First-principles data

HfZrO₄ (HZO) (I4₁/a) was studied in PET-OMat-S (machine-learned potential), where its cell volume per atom equals 11.4 A^3/atom. Within LDA+SOC, CuSnO₂ (P4mm) (-2% strain applied along the [100] axis) is found to have a DOS within ~0.2 eV of E_F of 0.428 states/eV per atom and a ⟨v_F⟩ of 3.391 10⁵ m/s. Within DFT (PBEsol), CaCuSnO₄ (I4mm) is found to have a cell length a of 3.766 Å, a unit-cell parameter c of 11.50 Å, a theoretical density of 5.831 g/cm^3, a mean NN distance of 2.043 Å, a shortest O–neighbor distance in the first coordination shell of 1.888 Å and a first-shell O bond distance (max.) of 2.300 Å. VNb₃S₄Se₄ (P3̄m1) (biaxial ε_∥ = +2%, (0001) plane) was studied in PBE+D3(BJ), where its cell length a equals 3.410 Å, its unit-cell parameter c equals 23.28 Å, its theoretical density equals 5.482 g/cm^3, its mean NN distance equals 2.502 Å, its shortest Se–neighbor distance in the first coordination shell equals 2.496 Å and its first-shell Se bond distance (max.) equals 2.600 Å.